r2SCAN + spin-orbit coupling gives Pd<sub>3</sub>PtS<sub>4</sub> in P4<sub>2</sub>/m, tetragonal (remark: The undoped crystal's own electrons and holes change the coefficient by 10 μV/K or more up to 10¹⁹ per cm³ at 300 K, up to 10²⁰ at 600 K and up to 10²⁰ at 900 K, and the second set's often at heavier doping and lower temperature too. Those values, of which some even have their sign reversed, hang on the gap, and on giving electrons and holes the same relaxation time. r2SCAN usually makes a gap too narrow. HSE06 gives these bands a gap of 0.76 eV) a undoped Seebeck coefficient with scattering by density of states (300 K) of -168 μV/K, a undoped Seebeck coefficient with scattering by density of states (600 K) of -128 μV/K and a undoped Seebeck coefficient with scattering by density of states (900 K) of -101 μV/K. r2SCAN+rVV10 gives magnesium indium telluride in I-4, tetragonal a mean phonon frequency (Mg) of 225 cm-1, a mean phonon frequency (In) of 116 cm-1 and a mean phonon frequency (Te) of 99 cm-1. r2SCAN + spin-orbit coupling predicts that CuBSeS in I2<sub>1</sub>2<sub>1</sub>2<sub>1</sub>, orthorhombic has a undoped conductivity over relaxation time (900 K) of 0.00014 ×10¹⁸ per Ω m s. r2SCAN+U predicts that CuCo<sub>3</sub>(PO<sub>4</sub>)<sub>4</sub> in Pm, monoclinic has a mean on site force constant (Cu) of 350 N/m, a mean on site force constant (Co) of 273 N/m, a mean on site force constant (P) of 903 N/m and a mean on site force constant (O) of 338 N/m. HSE06 + spin-orbit coupling predicts that Pt<sub>3</sub>Ga<sub>7</sub> in Im-3m, cubic has a undoped carriers of each sign (300 K) of 2.7e+21 per cm³, a undoped carriers of each sign (600 K) of 2.7e+21 per cm³ and a undoped carriers of each sign (900 K) of 2.7e+21 per cm³. r2SCAN predicts that Ca3LaRhO6 in R-3c (at 300 K) has a cubic forces at classical thermal displacements percent of harmonic of 15, a four phonon percent of heat carrying phonons scattering of 13 and a tunnelling percent of conductivity of 30. r2SCAN predicts that ordered Sn<sub>0.25</sub>Ge<sub>0.25</sub>Si<sub>0.5</sub> in I-42d, tetragonal (at 300 kelvin) has a lattice thermal conductivity of 55 W/(m K), an isotopically pure lattice thermal conductivity of 71 W/(m K), a lattice thermal conductivity in 100 nm grains of 13 W/(m K), a lattice thermal diffusivity of 36 mm²/s, an isochoric heat capacity of 1.51 MJ/(m³ K) and a heat capacity weighted anharmonic linewidth percent of frequency of 0.19. r2SCAN gives BaMgZn2F8 in P-1 a strongest infrared line of 408 cm-1, a strongest infrared line's intensity of 520 km/mol, a total infrared intensity of 2706 km/mol and a highest polar longitudinal frequency of 554 cm-1. r2SCAN and r2SCAN+rVV10 gives BaAsSe<sub>2</sub> in C2, monoclinic a static permittivity of 14.3. r2SCAN and HSE06 predicts that CuMnGaS3 in Cm (remark: signs depend on the cell's orientation) has a piezoelectric stress coefficient (e31) of 0.04 C/m², a piezoelectric stress coefficient (e32) of -0.06 C/m², a piezoelectric stress coefficient (e33) of -0.16 C/m² and a piezoelectric stress coefficient (e35) of -0.09 C/m². r2SCAN + spin-orbit coupling gives mobile holes (h⁺) in Ag<sub>4</sub>TiSe<sub>4</sub> in I-42m, tetragonal (remark: The undoped crystal's own electrons and holes change the coefficient by 10 μV/K or more up to 10¹⁸ per cm³ at 900 K, and the second set's often at heavier doping and lower temperature too. Those values hang on the gap, and on giving electrons and holes the same relaxation time. r2SCAN usually makes a gap too narrow. HSE06 gives these bands a gap of 1.92 eV) a highest power factor over relaxation time (300 K) of 9.8 ×10¹⁰ W/(m K² s), a highest power factor over relaxation time (600 K) of 26 ×10¹⁰ W/(m K² s) and a highest power factor over relaxation time (900 K) of 42 ×10¹⁰ W/(m K² s). r2SCAN predicts that Sn 3d core electrons in antiperovskite Sc<sub>3</sub>SnC (reference: white tin, in space group 141) has a binding energy from the Fermi level of 484.91 eV, a binding energy shift of 0.01 eV, an initial state part of the shift of -0.21 eV and a screening part of the shift of 0.22 eV.